DFT results

O vacancy that has trapped two H in amorphous In–Ga–Zn oxide of composition In:Ga:Zn = 5:1:6 / hybrid DFT (HSE06) (remark: a learned potential made the glass; not checked against measurements; the RPA puts such levels lower in energy; some of its traps are shallow in r2SCAN, and may ionise in a larger cell) / σ of ε(+2/0) over sites 0.24 eV / std. dev. of ε(+2/0) across sites, each charge state taken after any hop to lower energy 0.29 eV
MoOI4 adsorbate on Mo(321) / rev-vdW-DF2 (remark: some starts fell apart, so it may be short-lived) / adsorption zero-point energy difference, adsorbed minus free state 0.01 eV / net adsorbate charge (Bader partitioning of the electron density) -1.92 e / ΔWF on adsorption, 1.11 nm² per adsorbate 0.38 eV / highest harmonic wavenumber of the adsorbate 490 1/cm
(Ca, Ti)-codoped w-AlN with Ca on 16.7% and Ti on 16.7% of cation sites, (0001) film, -2% biaxial strain, one Al32Ca8Ti8N48 SQS / r2SCAN+rVV10 / effective coordination number of Al 3.9 / mean bond length at Al sites 1.888 angstrom / effective coordination number of Ca 4.0 / mean bond length at Ca sites 2.252 angstrom / effective coordination number of Ti 3.9 / mean bond length at Ti sites 1.912 angstrom
bare NiSi (010) substrate (Pnma axes, b < a, c), F atom (bonded to Si of the surface) of reacted hexafluorobutadiene (split into C4F5 (on Ni and Si) and F (on Si)), θ = 0.89 nm⁻² / r2SCAN+rVV10 (remark: the thin slab distorts; the surface is metastable, as it has a lower form; other products may be lower) / distance from adsorbate F to the bonded surface Si atom 1.61 angstrom / height above the topmost non-hydrogen atom of the adsorbate-free surface 1.5 angstrom